Computed values

## TiIr (No. 65)
DFT-PBEsol results
transverse speed of sound in a polycrystal: 2.444 km/s
elastic Debye temperature: 335.0 K

## Ir3PtAl4 (P4/mmm)
PET-OMAD-S (machine-learned potential) results
volume: 14 Å³/atom

## TiHfAu (No. 129)
SevenNet-0 (machine-learned potential) results
remark: doubtful: it relaxed to a cell whose proportions differ from the given one's by over 8%
lowest optical phonon at the zone centre (negative if imaginary): 49.92 cm⁻¹

## Ba2MgSeO6 (Fm-3m)
DFT-HSE06 results
density: 6.281 g/cm³
mean distance to the nearest neighbour: 2.048 Å
lattice constant a: 7.943 Å
mean distance from the Mg site to its 6 nearest neighbours: 2.158 Å

## PdPtH6 (R-3)
SevenNet-l3i5 (machine-learned potential) results
lowest optical phonon at the zone centre (negative if imaginary): -431.8 cm⁻¹

## Sc3In3Ga2N8 (P2/m), +2.4% biaxial strain in the (010) plane, other dimensions held
DFT-HSE06 results
calculated band gap: 2.0 eV

## NaAgCd$_4$Ga$_2$Se$_8$ (No. 6)
DFT-HSE06 results
energy of formation: -0.8 eV/atom

## Na$_2$Be$_2$PAs (No. 187)
rSCAN results
mean electron mass: 0.54 m_e

## InAsS (P21/m)
DFT-PBEsol results
energy of formation: -0.3 eV/atom

## SrCaMgAsSb (No. 36)
DFT-HSE06 results
calculated band gap: 1.6 eV

## Ca4S3Se (P4/mmm), at 0.5 GPa
DFT-PBEsol results
volume: 23 Å³/atom

## LaTiPd$_2$ (No. 123)
BEEF-vdW results
density of states within about 0.2 eV of the Fermi level: 1.070 states/eV per atom
mean Fermi velocity: 3.147 10⁵ m/s